{"compound": "TiC (titanium carbide)", "space_group": "Fm-3m", "system": "random distribution of Si on the Ti sublattice, 2.9 per 100 lattice sites, or 6% of the Ti sites", "method": "GGA-PBEsol", "density [g/cm³]": 4.96, "volume change from the perfect crystal with as many sites (uncertain by 0.5 points or more) [%]": -0.8}
{"compound": "solid Ga(hmds)2(C7H13N)H (C7H13N has SMILES C1CN2CCC1CC2)", "system": "molecular crystal, space group P-1, 2 formula units per primitive cell", "method": "rev-vdW-DF2", "density [g/cm³]": 1.181}
{"compound": "polar orthorhombic ZrO2 (No. 29) with 3.12% of the anions replaced by N and 1.56% of the O sites vacant to balance charge", "system": "stress-free, Zr32O61N2 cell", "method": "r2SCAN+rVV10", "density [g/cm³]": 5.984, "effective polar phonon frequency [cm-1]": 307}
{"compound": "amorphous SiOₓ with x = 1.75", "method": "r2SCAN+rVV10", "remark": "the glass is a bond-switching model", "density [g/cm³]": 2.28}
{"compound": "Mo3Si (molybdenum silicide)", "space_group": "Pm-3n", "system": "random distribution of Mo on the Si sublattice, 6.2 per 100 lattice sites, or 25% of the Si sites", "method": "GGA-PBEsol", "density [g/cm³]": 9.48, "volume change from the perfect crystal with as many sites (uncertain by 0.5 points or more) [%]": 2.3}
{"compound": "Hf0.5Zr0.5O2 (polar orthorhombic Pca2₁) doped with Sb on 12.5% of the cation sublattice and charge-balanced by vacancies on 3.12% of O sites", "system": "stress-free, one quasi-random Hf14Zr14Sb4O62 cell", "method": "r2SCAN+rVV10", "density [g/cm³]": 7.935, "effective polar phonon frequency [cm-1]": 272}
{"compound": "HfO2 in the monoclinic P21/c phase with cation-site fractions of 12.5% Al and 6.25% Ge and a compensating O-site vacancy fraction of 3.12%", "system": "stress-free, one quasi-random Hf26Al4Ge2O62 cell", "method": "r2SCAN+rVV10", "density [g/cm³]": 9.139, "effective polar phonon frequency [cm-1]": 328}
{"compound": "Ru", "space_group": "P63/mmc", "system": "randomly located carbon interstitial defects (C_i), 12.0 per 100 lattice sites", "method": "GGA-PBEsol", "density [g/cm³]": 12.0, "volume change from the perfect crystal with as many sites (uncertain by 0.5 points or more) [%]": 6.9}
{"compound": "tetragonal (P42/nmc) Hf0.5Zr0.5O2", "system": "clamped to the polar phase's (101) plane at -3% biaxial strain, in its own lowest orientation, one quasi-random Hf16Zr16O64 cell", "method": "r2SCAN+rVV10", "density [g/cm³]": 8.523, "effective polar phonon frequency [cm-1]": 235}
{"compound": "amorphous Ta39Al14N47 (a-Ta39Al14N47)", "system": "without spin", "method": "RPBE on rescaled r2SCAN cells", "remark": "not checked against measurements; a learned potential made the glass", "density [g/cm³]": 10.70}
{"compound": "m-phase ZrO2 with P21/c symmetry", "system": "clamped to the polar phase's (011) plane at -1% biaxial strain, in its own lowest orientation", "method": "r2SCAN+rVV10", "density [g/cm³]": 5.673, "effective polar phonon frequency [cm-1]": 315}
{"compound": "Al6Re", "space_group": "Cmcm", "system": "randomly placed Al vacancies, 6.1 per 100 lattice sites, or 7% of the Al sites", "method": "GGA-PBEsol", "remark": "the perfect host distorts too; many defects may have changed form on relaxing; not fully relaxed", "density [g/cm³]": 5.06, "volume change from the perfect crystal with as many sites (uncertain by 0.5 points or more) [%]": -1.7}
{"compound": "Mg-doped tetragonal (P42/nmc) HfO2 with Mg on 3.12% of cation sites and compensating vacancies on 1.56% of O sites", "system": "clamped to the polar phase's (111) plane at +3% biaxial strain, in its own lowest orientation, one quasi-random Hf31MgO63 cell", "method": "r2SCAN+rVV10", "remark": "the tetragonal cell is distorted, and is tetragonal only on average", "density [g/cm³]": 10.064, "effective polar phonon frequency [cm-1]": 216}
{"compound": "ZrO2 in the monoclinic P21/c phase with cation-site fractions of 6.25% Al and 6.25% Y and a compensating O-site vacancy fraction of 3.12%", "system": "stress-free, one quasi-random Zr28Al2Y2O62 cell", "method": "r2SCAN+rVV10", "density [g/cm³]": 5.582, "effective polar phonon frequency [cm-1]": 343}
{"compound": "Al", "space_group": "Fm-3m", "system": "random distribution of Si on the Al sublattice, 12.0 per 100 lattice sites", "method": "GGA-PBEsol", "density [g/cm³]": 2.83, "volume change from the perfect crystal with as many sites (uncertain by 0.5 points or more) [%]": -1.9}
{"compound": "Mo-Al compound Mo3Al", "space_group": "Pm-3n", "system": "chemical (antisite) disorder, long-range order parameter 0.89, where 1 is ordered and 0 random", "method": "GGA-PBEsol", "density [g/cm³]": 8.80, "volume change from the perfect crystal with as many sites (uncertain by 0.5 points or more) [%]": 0.5}
{"compound": "monoclinic Hf0.5Zr0.5O2, space group P21/c, with Lu on 3.12% and Ta on 3.12% of cation sites", "system": "stress-free, one quasi-random Hf15Zr15LuTaO64 cell", "method": "r2SCAN+rVV10", "density [g/cm³]": 8.131, "effective polar phonon frequency [cm-1]": 346}
{"compound": "wurtzite AlN with Ca on 16.7% of the cation sites and Si on 16.7% of the cation sites", "system": "(0001) film at -1% biaxial strain, one quasi-random Al32Ca8Si8N48 cell", "method": "r2SCAN+rVV10", "density [g/cm³]": 3.280, "effective polar phonon frequency (perpendicular to c) [cm-1]": 609, "effective polar phonon frequency (along c) [cm-1]": 527}
{"compound": "Si:ZrO2, tetragonal P42/nmc, 6.25% cation-site substitution with 1.56% O-site vacancies that are not charge-compensated", "system": "stress-free, one quasi-random Zr30Si2O63 cell", "method": "r2SCAN+rVV10", "density [g/cm³]": 5.938, "effective polar phonon frequency [cm-1]": 232}
{"compound": "Be-doped m-Hf0.5Zr0.5O2 (P21/c), 3.12 cat% Be, with 1.56% compensating O vacancies", "system": "clamped to the polar phase's (001) plane at -2% biaxial strain, in its own lowest orientation, one quasi-random Zr16Hf15BeO63 cell", "method": "r2SCAN+rVV10", "density [g/cm³]": 7.973, "effective polar phonon frequency [cm-1]": 365}
{"compound": "wurtzite GaN with Zr on 18.8% of the cation sites and compensating vacancies on 6.25% of the cation sites", "system": "stress-free, one quasi-random Ga36Zr9N48 cell", "method": "r2SCAN+rVV10", "density [g/cm³]": 5.774, "effective polar phonon frequency (perpendicular to c) [cm-1]": 501, "effective polar phonon frequency (along c) [cm-1]": 353}
{"compound": "wurtzite Al0.75Sc0.25N with La on 16.7% of the cation sites", "system": "(0001) film at -3% biaxial strain, one quasi-random Al28Sc12La8N48 cell", "method": "r2SCAN+rVV10", "density [g/cm³]": 4.308, "effective polar phonon frequency (perpendicular to c) [cm-1]": 487, "effective polar phonon frequency (along c) [cm-1]": 446}
{"compound": "Ir", "space_group": "Fm-3m", "system": "randomly placed Al atoms on Ir sites, 5.8 per 100 lattice sites", "method": "GGA-PBEsol", "density [g/cm³]": 21.6, "volume change from the perfect crystal with as many sites (uncertain by 0.5 points or more) [%]": -0.2}
{"compound": "ZrO2 (polar orthorhombic Pca2₁) doped with La on 6.25% of the cation sublattice and charge-balanced by vacancies on 1.56% of O sites", "system": "(001) film at -3% biaxial strain, one quasi-random Zr30La2O63 cell", "method": "r2SCAN+rVV10", "density [g/cm³]": 6.277, "effective polar phonon frequency [cm-1]": 310}
{"compound": "W", "space_group": "Im-3m", "system": "randomly located hydrogen interstitial defects (H_i), 12.0 per 100 lattice sites", "method": "GGA-PBEsol", "density [g/cm³]": 19.2, "volume change from the perfect crystal with as many sites (uncertain by 0.5 points or more) [%]": 2.2}
{"compound": "tetragonal P42/nmc ZrO2 with Ta substituting 3.12% of the cation sites and N substituting 1.56% of the anion sites", "system": "stress-free, one quasi-random Zr31TaO63N cell", "method": "r2SCAN+rVV10", "density [g/cm³]": 6.230, "effective polar phonon frequency [cm-1]": 204}
{"compound": "solid W(C5Me5)(CH2SiMe3)O2 (CH2SiMe3 has SMILES C[Si](C)(C)[CH2-])", "system": "molecular crystal, space group Pnma, 4 formula units per primitive cell", "method": "rev-vdW-DF2", "density [g/cm³]": 1.822, "shortest lattice constant [Å]": 9.302, "middle lattice constant [Å]": 11.942, "longest lattice constant [Å]": 14.386}
{"compound": "solid C2H8ClNOSi (SMILES C[N+]1(C)O[SiH2-]1Cl)", "system": "molecular crystal, space group P-1, 2 formula units per primitive cell", "method": "rev-vdW-DF2", "density [g/cm³]": 1.380, "lowest optical phonon wavenumber at Γ [cm-1]": 53}
{"compound": "B-substituted wurtzite Al0.75Sc0.25N (8.33% cation-site substitution)", "system": "(0001) film at +1% biaxial strain, one quasi-random Al32Sc12B4N48 cell", "method": "r2SCAN+rVV10", "density [g/cm³]": 3.291, "effective polar phonon frequency (perpendicular to c) [cm-1]": 598, "effective polar phonon frequency (along c) [cm-1]": 515}
{"compound": "Mo2N (molybdenum nitride)", "space_group": "I41/amd", "system": "vacancies created by randomly removing N atoms, 12.0 per 100 lattice sites, or 36% of the N sites", "method": "GGA-PBEsol", "remark": "the perfect host distorts too; even the perfect host changes shape in PBEsol, so it may not keep this structure; a cell changed shape, which a film might not allow", "density [g/cm³]": 9.85, "volume change from the perfect crystal with as many sites (uncertain by 0.5 points or more) [%]": -5.1}
{"compound": "solid Sn(iPr-amd)2", "system": "molecular crystal, space group Pbca, 8 formula units per primitive cell", "method": "rev-vdW-DF2", "density [g/cm³]": 1.391, "shortest lattice constant [Å]": 12.505, "middle lattice constant [Å]": 14.953, "longest lattice constant [Å]": 20.484, "lowest optical phonon wavenumber at Γ [cm-1]": 22}
{"compound": "Al3Sc", "space_group": "Pm-3m", "system": "randomly placed Al atoms on Sc sites, 12.0 per 100 lattice sites, or 48% of the Sc sites", "method": "GGA-PBEsol", "density [g/cm³]": 2.90, "volume change from the perfect crystal with as many sites (uncertain by 0.5 points or more) [%]": -0.9}